Calculated properties

r2SCAN run on C_i near the a-Al2O3/a-InGaZn4O7 interface, depth 1.8 Å in amorphous InGaZn4O7 measured from interface 1, bonds to 3 O in the +4 charge state and to 1 O and 2 Zn in the 0 state (remark: one site in one model; one charge is only metastable; not converged with the cell's size; its depth differs with its charge; the same calculation in HSE06 missed its lab check) finished: defect level (+2/+1) above EV of a-InGaZn4O7 = 2.85 eV